{"formula": "BaAg2SnTeS3", "sg": "P1", "case": "holes", "xc": "HSE06 + spin-orbit coupling", "Seebeck coefficient S at T = 600 K and doping concentration 1e+18 cm⁻³ [μV/K]": 489, "Seebeck coefficient S at T = 600 K and doping concentration 1e+19 cm⁻³ [μV/K]": 294, "Seebeck coefficient S at T = 600 K and doping concentration 1e+20 cm⁻³ [μV/K]": 123}
{"formula": "AlPSe2S2", "sg": "P222", "case": "hole transport", "xc": "r2SCAN + spin-orbit coupling", "Seebeck coefficient S at T = 600 K and doping concentration 1e+18 cm⁻³ [μV/K]": 648, "Seebeck coefficient S at T = 600 K and doping concentration 1e+19 cm⁻³ [μV/K]": 450, "Seebeck coefficient S at T = 600 K and doping concentration 1e+20 cm⁻³ [μV/K]": 255, "Seebeck coefficient S at T = 600 K and doping concentration 1e+21 cm⁻³ [μV/K]": 80}
{"formula": "Ba3AsN", "sg": "P6_3/mmc", "case": "electrons as charge carriers", "xc": "HSE06 + spin-orbit coupling", "Seebeck coefficient S at T = 600 K and doping concentration 1e+18 cm⁻³ [μV/K]": -551, "Seebeck coefficient S at T = 600 K and doping concentration 1e+19 cm⁻³ [μV/K]": -355, "Seebeck coefficient S at T = 600 K and doping concentration 1e+20 cm⁻³ [μV/K]": -176, "Seebeck coefficient S at T = 600 K and doping concentration 1e+21 cm⁻³ [μV/K]": -81}
{"formula": "BaGa2(P2O7)2", "sg": "P-1", "case": "electrons as charge carriers", "xc": "r2SCAN + spin-orbit coupling", "Seebeck coefficient S at T = 600 K and doping concentration 1e+18 cm⁻³ [μV/K]": -502, "Seebeck coefficient S at T = 600 K and doping concentration 1e+19 cm⁻³ [μV/K]": -306, "Seebeck coefficient S at T = 600 K and doping concentration 1e+20 cm⁻³ [μV/K]": -130}
{"formula": "WMo2Te2Se4", "sg": "P3m1", "case": "electrons as charge carriers", "xc": "r2SCAN + spin-orbit coupling", "remark": "The undoped crystal's own electrons and holes change the coefficient by 10 μV/K or more up to 10¹⁸ per cm³ at 600 K and up to 10¹⁹ at 900 K, and the second set's often at heavier doping and lower temperature too. Those values hang on the gap, and on giving electrons and holes the same relaxation time. r2SCAN usually makes a gap too narrow. HSE06 gives these bands a gap of 0.69 eV", "Seebeck coefficient S at T = 600 K and doping concentration 1e+18 cm⁻³ [μV/K]": -390, "Seebeck coefficient S at T = 600 K and doping concentration 1e+19 cm⁻³ [μV/K]": -374, "Seebeck coefficient S at T = 600 K and doping concentration 1e+20 cm⁻³ [μV/K]": -188, "Seebeck coefficient S at T = 600 K and doping concentration 1e+21 cm⁻³ [μV/K]": -88}
{"formula": "ilmenite-type TiSnO3", "sg": "R-3", "case": "hole transport", "xc": "HSE06 + spin-orbit coupling", "Seebeck coefficient S at T = 600 K and doping concentration 1e+18 cm⁻³ [μV/K]": 477, "Seebeck coefficient S at T = 600 K and doping concentration 1e+19 cm⁻³ [μV/K]": 282, "Seebeck coefficient S at T = 600 K and doping concentration 1e+20 cm⁻³ [μV/K]": 114}
{"formula": "pyrite-type MgTe2", "sg": "Pa-3", "case": "holes", "xc": "HSE06 + spin-orbit coupling", "Seebeck coefficient S at T = 600 K and doping concentration 1e+18 cm⁻³ [μV/K]": 673, "Seebeck coefficient S at T = 600 K and doping concentration 1e+19 cm⁻³ [μV/K]": 475, "Seebeck coefficient S at T = 600 K and doping concentration 1e+20 cm⁻³ [μV/K]": 278, "Seebeck coefficient S at T = 600 K and doping concentration 1e+21 cm⁻³ [μV/K]": 93}
{"formula": "NbO2", "sg": "P2_1/c", "case": "electrons as charge carriers", "xc": "HSE06 + spin-orbit coupling", "Seebeck coefficient S at T = 600 K and doping concentration 1e+18 cm⁻³ [μV/K]": -645, "Seebeck coefficient S at T = 600 K and doping concentration 1e+19 cm⁻³ [μV/K]": -448, "Seebeck coefficient S at T = 600 K and doping concentration 1e+20 cm⁻³ [μV/K]": -257, "Seebeck coefficient S at T = 600 K and doping concentration 1e+21 cm⁻³ [μV/K]": -107}
{"formula": "ZnTaO3", "sg": "P-1", "case": "electrons as charge carriers", "xc": "HSE06 + spin-orbit coupling", "Seebeck coefficient S at T = 600 K and doping concentration 1e+18 cm⁻³ [μV/K]": -604, "Seebeck coefficient S at T = 600 K and doping concentration 1e+19 cm⁻³ [μV/K]": -407, "Seebeck coefficient S at T = 600 K and doping concentration 1e+20 cm⁻³ [μV/K]": -222, "Seebeck coefficient S at T = 600 K and doping concentration 1e+21 cm⁻³ [μV/K]": -84}
{"formula": "YSc3O6", "sg": "P2_1/m", "case": "electrons as charge carriers", "xc": "r2SCAN + spin-orbit coupling", "Seebeck coefficient S at T = 600 K and doping concentration 1e+18 cm⁻³ [μV/K]": -595, "Seebeck coefficient S at T = 600 K and doping concentration 1e+19 cm⁻³ [μV/K]": -398, "Seebeck coefficient S at T = 600 K and doping concentration 1e+20 cm⁻³ [μV/K]": -207, "Seebeck coefficient S at T = 600 K and doping concentration 1e+21 cm⁻³ [μV/K]": -49}
{"formula": "SrSn2O3", "sg": "Pcca", "case": "hole transport", "xc": "HSE06 + spin-orbit coupling", "Seebeck coefficient S at T = 600 K and doping concentration 1e+18 cm⁻³ [μV/K]": 698, "Seebeck coefficient S at T = 600 K and doping concentration 1e+19 cm⁻³ [μV/K]": 500, "Seebeck coefficient S at T = 600 K and doping concentration 1e+20 cm⁻³ [μV/K]": 307, "Seebeck coefficient S at T = 600 K and doping concentration 1e+21 cm⁻³ [μV/K]": 139}
{"formula": "Mg3MoO6", "sg": "R-3", "case": "electrons as charge carriers", "xc": "HSE06 + spin-orbit coupling", "Seebeck coefficient S at T = 600 K and doping concentration 1e+18 cm⁻³ [μV/K]": -813, "Seebeck coefficient S at T = 600 K and doping concentration 1e+19 cm⁻³ [μV/K]": -615, "Seebeck coefficient S at T = 600 K and doping concentration 1e+20 cm⁻³ [μV/K]": -417, "Seebeck coefficient S at T = 600 K and doping concentration 1e+21 cm⁻³ [μV/K]": -221}
{"formula": "β-TeO2", "sg": "Pbca", "case": "holes", "xc": "HSE06 + spin-orbit coupling", "Seebeck coefficient S at T = 600 K and doping concentration 1e+18 cm⁻³ [μV/K]": 678, "Seebeck coefficient S at T = 600 K and doping concentration 1e+19 cm⁻³ [μV/K]": 480, "Seebeck coefficient S at T = 600 K and doping concentration 1e+20 cm⁻³ [μV/K]": 292, "Seebeck coefficient S at T = 600 K and doping concentration 1e+21 cm⁻³ [μV/K]": 141}
{"formula": "K3ErV2O8", "sg": "P-3m1", "case": "electrons", "xc": "r2SCAN + spin-orbit coupling", "Seebeck coefficient S at T = 600 K and doping concentration 1e+18 cm⁻³ [μV/K]": -717, "Seebeck coefficient S at T = 600 K and doping concentration 1e+19 cm⁻³ [μV/K]": -519, "Seebeck coefficient S at T = 600 K and doping concentration 1e+20 cm⁻³ [μV/K]": -324, "Seebeck coefficient S at T = 600 K and doping concentration 1e+21 cm⁻³ [μV/K]": -148}
{"formula": "BaSn2F6", "sg": "C2/c", "case": "holes", "xc": "r2SCAN + spin-orbit coupling", "Seebeck coefficient S at T = 600 K and doping concentration 1e+18 cm⁻³ [μV/K]": 756, "Seebeck coefficient S at T = 600 K and doping concentration 1e+19 cm⁻³ [μV/K]": 558, "Seebeck coefficient S at T = 600 K and doping concentration 1e+20 cm⁻³ [μV/K]": 359, "Seebeck coefficient S at T = 600 K and doping concentration 1e+21 cm⁻³ [μV/K]": 164}
{"formula": "Y2AgAuO4", "sg": "P-6m2", "case": "electrons as charge carriers", "xc": "HSE06 + spin-orbit coupling", "Seebeck coefficient S at T = 600 K and doping concentration 1e+18 cm⁻³ [μV/K]": -608, "Seebeck coefficient S at T = 600 K and doping concentration 1e+19 cm⁻³ [μV/K]": -412, "Seebeck coefficient S at T = 600 K and doping concentration 1e+20 cm⁻³ [μV/K]": -229, "Seebeck coefficient S at T = 600 K and doping concentration 1e+21 cm⁻³ [μV/K]": -101}
{"formula": "La3MoN5", "sg": "I4/mcm", "case": "electrons", "xc": "HSE06 + spin-orbit coupling", "Seebeck coefficient S at T = 600 K and doping concentration 1e+18 cm⁻³ [μV/K]": -691, "Seebeck coefficient S at T = 600 K and doping concentration 1e+19 cm⁻³ [μV/K]": -493, "Seebeck coefficient S at T = 600 K and doping concentration 1e+20 cm⁻³ [μV/K]": -299, "Seebeck coefficient S at T = 600 K and doping concentration 1e+21 cm⁻³ [μV/K]": -127}
{"formula": "ScWN3", "sg": "R3c", "case": "electrons as charge carriers", "xc": "HSE06 + spin-orbit coupling", "Seebeck coefficient S at T = 600 K and doping concentration 1e+18 cm⁻³ [μV/K]": -632, "Seebeck coefficient S at T = 600 K and doping concentration 1e+19 cm⁻³ [μV/K]": -435, "Seebeck coefficient S at T = 600 K and doping concentration 1e+20 cm⁻³ [μV/K]": -244, "Seebeck coefficient S at T = 600 K and doping concentration 1e+21 cm⁻³ [μV/K]": -104}
{"formula": "CuPSe4", "sg": "C2/c", "case": "electrons as charge carriers", "xc": "HSE06 + spin-orbit coupling", "Seebeck coefficient S at T = 600 K and doping concentration 1e+18 cm⁻³ [μV/K]": -700, "Seebeck coefficient S at T = 600 K and doping concentration 1e+19 cm⁻³ [μV/K]": -502, "Seebeck coefficient S at T = 600 K and doping concentration 1e+20 cm⁻³ [μV/K]": -306, "Seebeck coefficient S at T = 600 K and doping concentration 1e+21 cm⁻³ [μV/K]": -122}
{"formula": "ThReB4", "sg": "Cmmm", "case": "holes", "xc": "r2SCAN + spin-orbit coupling", "remark": "The undoped crystal's own electrons and holes change the coefficient by 10 μV/K or more up to 10²¹ per cm³ at 300 K, up to 10²¹ at 600 K and up to 10²¹ at 900 K, and the second set's often at heavier doping and lower temperature too. Those values, of which some even have their sign reversed, hang on the overlap, and on giving electrons and holes the same relaxation time. r2SCAN can close a real gap. HSE06 gives these bands no gap", "Seebeck coefficient S at T = 600 K and doping concentration 1e+18 cm⁻³ [μV/K]": -10, "Seebeck coefficient S at T = 600 K and doping concentration 1e+19 cm⁻³ [μV/K]": -10, "Seebeck coefficient S at T = 600 K and doping concentration 1e+20 cm⁻³ [μV/K]": -11, "Seebeck coefficient S at T = 600 K and doping concentration 1e+21 cm⁻³ [μV/K]": -12}
{"formula": "Y4MgSe7", "sg": "Cm", "case": "hole transport", "xc": "HSE06 + spin-orbit coupling", "Seebeck coefficient S at T = 600 K and doping concentration 1e+18 cm⁻³ [μV/K]": 537, "Seebeck coefficient S at T = 600 K and doping concentration 1e+19 cm⁻³ [μV/K]": 340, "Seebeck coefficient S at T = 600 K and doping concentration 1e+20 cm⁻³ [μV/K]": 160, "Seebeck coefficient S at T = 600 K and doping concentration 1e+21 cm⁻³ [μV/K]": 51}
{"formula": "Sr3AlO4F", "sg": "I4/mcm", "case": "electrons as charge carriers", "xc": "HSE06 + spin-orbit coupling", "Seebeck coefficient S at T = 600 K and doping concentration 1e+18 cm⁻³ [μV/K]": -466, "Seebeck coefficient S at T = 600 K and doping concentration 1e+19 cm⁻³ [μV/K]": -272, "Seebeck coefficient S at T = 600 K and doping concentration 1e+20 cm⁻³ [μV/K]": -105}
{"formula": "Sr3AgSbO6", "sg": "R-3c", "case": "electrons as charge carriers", "xc": "HSE06 + spin-orbit coupling", "Seebeck coefficient S at T = 600 K and doping concentration 1e+18 cm⁻³ [μV/K]": -458, "Seebeck coefficient S at T = 600 K and doping concentration 1e+19 cm⁻³ [μV/K]": -264, "Seebeck coefficient S at T = 600 K and doping concentration 1e+20 cm⁻³ [μV/K]": -100}
{"formula": "Al(OH)2Cl·2H2O", "sg": "C2/c", "case": "hole transport", "xc": "r2SCAN + spin-orbit coupling", "remark": "The holes are so heavy that they may hop rather than move in bands, which the calculation assumes", "Seebeck coefficient S at T = 600 K and doping concentration 1e+18 cm⁻³ [μV/K]": 828, "Seebeck coefficient S at T = 600 K and doping concentration 1e+19 cm⁻³ [μV/K]": 630, "Seebeck coefficient S at T = 600 K and doping concentration 1e+20 cm⁻³ [μV/K]": 431, "Seebeck coefficient S at T = 600 K and doping concentration 1e+21 cm⁻³ [μV/K]": 229}